Ag$_4$ScTi$_3$ [I4mm] by r2SCAN+SOC => formation enthalpy -0.06 eV per atom